Simulation summary

We ran HSE06 on a neutral Te vacancy (site 1 of 4) in MgCd2SeTe2 (space group P3m1) (36-atom cell, from the pure elements) (remark: doubtful: it includes the strain energy of another functional's geometry) and found that its formation energy is 3.5 eV.